- SrGe2Te3 (space group P-3m1): LDA calculated smallest direct gap 1.096 eV
- InGaAl2N4 (space group I-42m), +2.4% equibiaxial strain in (001): HSE06 calculated smallest direct gap 3.064 eV